Calculated properties

| compound | symmetry | functional | formation energy [eV/atom] | observed |
|---|---|---|---|---|
| PbBF$_4$Cl | No. 31 | r2SCAN+rVV10 | -2.7 | - |
| Y5Si3N9 | Cmce | HSE | -1.5 | - |
| ilmenite NiTiO3 | R-3 | r2SCAN+U | -2.5 | formation enthalpy -1201 kJ/mol (298 K) |
| HgMg$_3$Te$_4$ | No. 215 | r²SCAN | -0.8 | - |
| Dy2AlGe | Amm2 | r²SCAN | -0.8 | - |
| Bi$_2$Pu | No. 63 | r2SCAN+rVV10 | -0.6 | Bi2Pu (phase not stated): formation enthalpy -126 kJ/mol (298 K) |
| Ba3ThS7 | Imm2, orthorhombic | r2SCAN+rVV10 | -2.0 | - |
| Au$_3$NiSc$_4$ | No. 123 | r²SCAN | -0.7 | - |